Simulation summary

When copper aluminum tin selenide (CuAlSnSe$_4$) [I-4] (temperature: 300, mass of: Cu, mass: 160.0) is calculated with Boltzmann equation in r2SCAN+rVV10, with Cu's mass set to 160, the coherence fraction κ$_C$/(κ$_P$ + κ$_C$) at 300 K from r2SCAN BTE calculations with one element's mass modified is 1.30 %, the four-phonon scattering fraction for heat-carrying modes at 300 K from the Boltzmann transport equation with r2SCAN and an altered atomic mass for one element is 12.0 %, the phonon MFP at 50% κ$_L$ accumulation at 300 K from the r2SCAN BTE with the atomic mass of one element modified is 161.3 nm, the κ$_L$ along a at 300 K (BTE, r2SCAN, one element's mass modified) is 3.67 W/m-K, the κ$_L$ along b at 300 K (r2SCAN, phonon BTE, modified mass for one element) is 3.67 W/m-K and the c-axis lattice thermal conductivity at 300 K from the Boltzmann transport equation in r2SCAN with the atomic mass of one element altered is 4.04 W/m-K.

When cadmium zinc sulfide (Cd$_3$ZnS$_4$) [I-42m] (temperature: 300, mass of: S, mass: 79.0) is calculated with Boltzmann equation in r2SCAN+rVV10, with S's mass set to 79, the coherence fraction κ$_C$/(κ$_P$ + κ$_C$) at 300 K from r2SCAN BTE calculations with one element's mass modified is 1.97 %, the four-phonon scattering fraction for heat-carrying modes at 300 K from the Boltzmann transport equation with r2SCAN and an altered atomic mass for one element is 20.6 %, the phonon MFP at 50% κ$_L$ accumulation at 300 K from the r2SCAN BTE with the atomic mass of one element modified is 124.6 nm, the κ$_L$ along a at 300 K (BTE, r2SCAN, one element's mass modified) is 6.15 W/m-K, the κ$_L$ along b at 300 K (r2SCAN, phonon BTE, modified mass for one element) is 6.15 W/m-K and the c-axis lattice thermal conductivity at 300 K from the Boltzmann transport equation in r2SCAN with the atomic mass of one element altered is 5.62 W/m-K.